{"compound": "gaseous Zr(OEt)⁻", "system": "triplet, anion of: ethoxozirconium", "method": "ωB97M-V//ωB97X-D3(BJ)", "remark": "the singlet is spin-contaminated, so the true gap is probably about twice this", "electronic energy of the singlet relative to the triplet [eV]": 0.31}
{"compound": "wurtzite AlN with O on 12.5% of the anion sites and compensating vacancies on 4.17% of the cation sites", "system": "stress-free, Al46N42O6 cell, uniform polarization reversal through the layered hexagonal structure", "method": "r²SCAN+rVV10", "spontaneous polarization (half the charge switched along c) [μC/cm²]": 127.1, "mean travel of the anions relative to the cations [Å]": 1.158, "effective charge of an anion over its travel [e]": -2.83}
{"compound": "gas-phase ion-pair formation e⁻ + SiH2(NMe2)2 → SiH(NMe2)2⁺ + H⁻ + e⁻", "method": "CCSD(T)//ωB97X-D3(BJ)", "remark": "not checked against measurements", "thermochemical threshold energy at 0 K [eV]": 8.58}
{"compound": "diffusion of the interstitial O along the Σ5 (310)[001] symmetric tilt grain boundary in CsCl-type NiAl", "method": "RPBE", "remark": "not checked against measurements", "migration barrier (along [001]) [eV]": 0.96, "migration barrier (along [1-30]) [eV]": 1.69, "migration barrier in the easiest direction minus the bulk's [eV]": 0.87, "migration barrier in the easiest direction minus the bulk's, plus the segregation energy [eV]": -1.04}
{"compound": "4H-SiC", "system": "H(i) defect, in its lowest form at each charge", "method": "hybrid DFT (HSE06)", "remark": "not checked against measurements", "relaxation volume (charge +1, Fermi level at the valence band top) [Å³]": 1.9, "relaxation volume (charge +1, Fermi level at the conduction band bottom) [Å³]": 2.3, "slope of the formation energy with tensile biaxial strain in the (001) plane (charge +1, Fermi level at the valence band top) [meV/%]": -74, "slope of the formation energy with tensile strain under uniaxial stress along [100] (charge +1, Fermi level at the valence band top, minimum over orientations) [meV/%]": -67, "slope of the formation energy with tensile strain under uniaxial stress along [100] (charge +1, Fermi level at the valence band top, maximum over orientations) [meV/%]": -11}
{"compound": "amorphous GaZnO_x (Ga/Zn = 2/1)", "system": "Ga atom (neighbours O at 1.84, 1.86, 1.96 and 1.99 Å; nearest metal Zn at 2.58 Å; 1.98 Å from the defect) at an O vacancy (charge +1; the missing O was bonded to 1 Ga and 2 Zn; nearest metals Zn at 1.5 Å, Ga at 2.0 Å, Zn at 2.8 Å, Ga at 3.0 Å and Zn at 3.1 Å)", "method": "LAK on r²SCAN geometries", "remark": "not checked against measurements; a learned potential made the glass; the isotropic part lacks core polarization; this form is never the stable one in HSE06", "isotropic ⁶⁹Ga hyperfine coupling [MHz]": 635, "principal ⁶⁹Ga hyperfine value (smallest in size) [MHz]": 583, "principal ⁶⁹Ga hyperfine value (middle in size) [MHz]": 584, "principal ⁶⁹Ga hyperfine value (largest in size) [MHz]": 739}
{"compound": "CH3CH(CH2)CH3 adsorbed on Al-terminated γ-TiAl(110)", "method": "optB88-vdW//rev-vdW-DF2", "remark": "the same calculation in rev-vdW-DF2 missed its lab check", "formation energy (against CH4(g) and H2(g)) [eV]": 2.27}
{"compound": "isolated Sb atom on unsupported graphene with a carbon divacancy", "system": "where it lands", "method": "r²SCAN+rVV10", "remark": "this method missed its lab check", "distance from the sheet's mid-plane [Å]": 1.12}
{"compound": "the reaction SiN(CH3)2* → N(CH3)2* + Si* on Ru/Si-terminated CsCl-type RuSi(110)", "method": "RPBE//rev-vdW-DF2", "activation barrier from the adsorbed reactant [eV]": 1.55}
{"compound": "normal spinel MgAl2O4", "system": "B(Mg) defect", "method": "r²SCAN with HSE06 band edges", "remark": "a further charge may be stable; this method missed its lab check", "highest stable charge [e]": 1, "lowest stable charge [e]": 0.00}
{"compound": "AlN", "space_group": "P63mc", "system": "ordered alloy with C on 1 of 8 Al sites, wurtzite structure, neutral Al7CN8 cell of symmetry P3m1, in tension along [0001], other stresses relaxed", "method": "RPBE", "true tensile stress (at 1% tensile strain) [GPa]": 2.82, "true tensile stress (at 2.5% tensile strain) [GPa]": 7.20, "true tensile stress (at 5% tensile strain) [GPa]": 14.4, "true tensile stress (at 6.2% tensile strain) [GPa]": 17.7, "true tensile stress (at 7.5% tensile strain) [GPa]": 20.7, "true tensile stress (at 8.1% tensile strain) [GPa]": 21.1}
{"compound": "the gas-phase reaction CH2CHOH → C2H2 + H2O", "method": "transition-state theory on ωB97M(2)//PBE0-D3(BJ) with Lindemann falloff", "remark": "the same calculation in ωB97M-V missed its lab check on main-group rates", "log10 of the rate constant in s⁻¹ (300 °C, in 100 Pa of N2)": -16.4}